LDA gives stannite copper zinc silicon selenide a density of 5.528 g/cm³, a mean distance to the nearest neighbour of 2.331 Å, a lattice constant a of 5.442 Å, a lattice constant c of 10.88 Å and a mean distance from the Se site to its 4 nearest neighbours of 2.357 Å. When Cu2ZnSiSe4 (orthorhombic, Pmn21) is measured, the density is 5.25 g/cm³ (calculated from lattice parameters).

MACE-MPA-0 (machine-learned potential) predicts that Pb₃Se₂Te (P3̄m1, trigonal) (-0.75% biaxial strain in the (0001) plane) has a lowest optical phonon at the zone centre (negative if imaginary) of 38.57 cm⁻¹.